Cu$_{2}$O(100) model of Cu native oxide with 5.6 bridging OH nm⁻² compared with amorphous SiO$_{2}$ with 4.1 OH nm⁻², initial uptake of tricarbonyl(trimethylenemethane)ruthenium after the inhibitor aniline (100 Pa; a full layer wherever it stays), precursor at 10 Pa / transition-state theory on optB88-vdW//r2SCAN+rVV10 (no better than guessing on published processes) (remark: r2SCAN+rVV10 missed its lab check on sticking probabilities; first steps on ideal surfaces, not a film's selectivity; one patch of a glass that a learned potential made; the reference surface relaxed to a lower form; the slab has a lower form; this approach missed its lab check on selectivity; uptake on oxidised Cu may be too low) / log₁₀(r(oxidised Cu)/r(SiO$_{2}$)), T = 150 °C: -43.4